Formula  System  Method  Remark  Thermochemical threshold energy at 0 K [eV]
gas-phase dissociative electron attachment e⁻ + ZrCl2(NMe2) → ZrCl(NMe2)⁻ + Cl  -  ωB97M-V//ωB97X-D3(BJ)  not checked against measurements  4.57
gas-phase dissociative electron attachment e⁻ + AlH2(vinyl) → AlH(vinyl) + H⁻  -  B2GP-PLYP-D3(BJ)//ωB97X-D3(BJ)  not checked against measurements  3.04
gas-phase dissociative ionization e⁻ + P(vinyl)2 → P(vinyl)⁺ (rearranged) + C2H3 + 2 e⁻  -  B2GP-PLYP-D3(BJ)//ωB97X-D3(BJ)  not checked against measurements  11.83
gas-phase dissociative ionization e⁻ + APTES → CH3CH2OSi(CH2CH2)(OCH2CH3)2 + CH2NH2⁺ + 2 e⁻  parent molecule: (3-aminopropyl)triethoxysilane  ωB97M-V//ωB97X-D3(BJ)  not checked against measurements  9.62
gas-phase dissociative ionization e⁻ + GaMeF2 → GaF2⁺ + CH3 + 2 e⁻  -  r²SCAN-D4//ωB97X-D3(BJ)  not checked against measurements  12.45
the gas-phase dissociative electron attachment e⁻ + CHCl2I → CHClI⁻ + Cl  -  ωB97M-V//ωB97X-D3(BJ)  not checked against measurements  1.50
ionizing collision of an electron with a free AlOF molecule producing AlO + F⁺ + 2e  -  ωB97M-V//ωB97X-D3(BJ)  not checked against measurements  23.31
gas-phase dissociative ionization e⁻ + HfCl3(SMe) → HfCl2(SMe) + Cl⁺ + 2 e⁻  -  r²SCAN-D4//ωB97X-D3(BJ)  not checked against measurements  18.34
gas-phase ion-pair formation e⁻ + Mo(SiMe3)F5 → Mo(SiMe3)F4⁺ (rearranged) + F⁻ + e⁻  -  B2GP-PLYP-D3(BJ)//ωB97X-D3(BJ)  not checked against measurements; the neutral has a lower form  7.10
electron-induced heterolysis GeH3(NH2) → GeH3⁺ + NH2⁻ in the gas phase  -  PBE0-D3(BJ)//ωB97X-D3(BJ)  not checked against measurements  10.90
gas-phase dissociative electron attachment e⁻ + SnH2Me → SnH2 + CH3⁻  -  ωB97M-V//ωB97X-D3(BJ)  not checked against measurements  1.68
gas-phase dissociative ionization e⁻ + RhCp(CO)(PF3) → Rh(CO)(PF3) + Cp⁺ + 2 e⁻  -  B2GP-PLYP-D3(BJ)//ωB97X-D3(BJ)  not checked against measurements  12.36
the gas-phase dissociative electron attachment e⁻ + TaO(OH)3 → TaO(OH)2 + OH⁻  -  r²SCAN-D4//ωB97X-D3(BJ)  not checked against measurements  3.83
IrCl3⁻ formation through loss of neutral OH in DEA to gaseous IrCl3(OH)  -  CCSD(T)//ωB97X-D3(BJ)  not checked against measurements; a ground state's spin is unsure  -0.97
gas-phase DEA channel Rh(PF3) + e⁻ → Rh⁻ + PF3  -  ωB97M-V//ωB97X-D3(BJ)  not checked against measurements; an atom's spin-orbit lowering may be too small  1.26
gas-phase W(OH)2⁺ production via e⁻ + W(OH)3 → W(OH)2⁺ + OH + 2e⁻  -  ωB97M-V//ωB97X-D3(BJ)  not checked against measurements; a ground state's spin is unsure  11.30
gas-phase dissociative ionization e⁻ + GaH2(OMe) → GaH2⁺ + OCH3 + 2 e⁻  -  r²SCAN-D4//ωB97X-D3(BJ)  not checked against measurements  10.96
gas-phase dissociative ionization e⁻ + InH2(NEt2) → InH2 + NEt2⁺ (rearranged) + 2 e⁻  -  B2GP-PLYP-D3(BJ)//ωB97X-D3(BJ)  not checked against measurements  7.81
the gas-phase dissociative electron attachment e⁻ + CoCl2(SMe2) → CoCl(SMe2) + Cl⁻  -  ωB97M-V//ωB97X-D3(BJ)  not checked against measurements  0.04
gas-phase dissociative ionization e⁻ + CuEt → Cu⁺ + C2H5 + 2 e⁻  -  PBE0-D3(BJ)//ωB97X-D3(BJ)  not checked against measurements  10.04
gas-phase dissociative electron attachment e⁻ + GaMe2(SiMe3) → GaMe2⁻ + SiMe3  -  PBE0-D3(BJ)//ωB97X-D3(BJ)  not checked against measurements  1.96
gas-phase ion-pair formation e⁻ + ZnMe(tBu) → ZnMe⁻ + tBu⁺ + e⁻  -  B2GP-PLYP-D3(BJ)//ωB97X-D3(BJ)  not checked against measurements  8.48
the gas-phase dissociative ionization e⁻ + TeO → Te + O⁺ + 2 e⁻  -  r²SCAN-D4//ωB97X-D3(BJ)  not checked against measurements  17.66
gas-phase dissociative ionization e⁻ + GaMe3(OMe2) → GaMe2(OMe2) + CH3⁺ + 2 e⁻  -  PBE0-D3(BJ)//ωB97X-D3(BJ)  not checked against measurements  13.21
gas-phase dissociative ionization e⁻ + GeH2Et2 → GeH2Et⁺ + C2H5 + 2 e⁻  -  B2GP-PLYP-D3(BJ)//ωB97X-D3(BJ)  not checked against measurements  10.29
the gas-phase dissociative electron attachment e⁻ + AlBr3 → AlBr2⁻ + Br  -  r²SCAN-D4//ωB97X-D3(BJ)  not checked against measurements  1.89
gas-phase dissociative ionization e⁻ + n-C3F7OCH3 → n-C3F7⁺ + OCH3 + 2 e⁻  parent molecule: heptafluoropropyl methyl ether  PBE0-D3(BJ)//ωB97X-D3(BJ)  -  13.17
the gas-phase dissociative ionization e⁻ + RhCp(CO) → RhCp⁺ + CO + 2 e⁻  -  B2GP-PLYP-D3(BJ)//ωB97X-D3(BJ)  not checked against measurements; a ground state's spin is unsure  8.71
gas-phase AsH⁺ production via e⁻ + AsH(CF3) → AsH⁺ + CF3 + 2e⁻  -  PBE0-D3(BJ)//ωB97X-D3(BJ)  not checked against measurements  12.07
the gas-phase dissociative ionization e⁻ + AlCl(NMe3) → AlCl⁺ + NMe3 + 2 e⁻  -  r²SCAN-D4//ωB97X-D3(BJ)  not checked against measurements  9.64
the gas-phase dissociative electron attachment e⁻ + ZrCl4(NCMe) → ZrCl3(NCMe)⁻ + Cl  NCMe: acetonitrile  B2GP-PLYP-D3(BJ)//ωB97X-D3(BJ)  not checked against measurements  2.92
dissociative electron attachment to gas-phase ZnCl(O2CH) forming O2CH⁻ and ZnCl  -  PBE0-D3(BJ)//ωB97X-D3(BJ)  not checked against measurements  0.86